[r²SCAN+rVV10 shifted to the HSE06 gap] FrRbNaSb (space group P-3m1): calculated energy difference ΔE (absorption onset minus band gap) = 0.23 eV, direct absorption onset at α = 10 μm⁻¹ = 1.85 eV, α at 589 nm (direct transitions only) = 25 per μm, photovoltaic efficiency limit of a 0.5 μm film from direct optical transitions = 21.6 %